Computed values

| crystal | method | remark | log10 of the high-pressure-limit rate constant (cm³ molecule⁻¹ s⁻¹) at 100 °C | log10 of the high-pressure-limit rate constant (cm³ molecule⁻¹ s⁻¹) at 200 °C | log10 of the high-pressure-limit rate constant (cm³ molecule⁻¹ s⁻¹) at 300 °C | log10 of the high-pressure-limit rate constant (cm³ molecule⁻¹ s⁻¹) at 400 °C |
|---|---|---|---|---|---|---|
| vapor-phase conversion of TaH3Cl2 and SiH4 into TaH4Cl and SiH3Cl by exchange of ligands | transition-state theory with Eckart tunneling on ωB97M-V//ωB97X-D3(BJ) | not checked against measurements | -26.1 | -23.5 | -21.9 | -20.7 |
| gas-phase silyl group transfer between MoO2I2 and SiHCl3 producing MoO2(SiCl3)I and HI | transition-state theory with Eckart tunneling on ωB97M-V//ωB97X-D3(BJ) | not checked against measurements | -38.1 | -33.2 | -29.9 | -27.6 |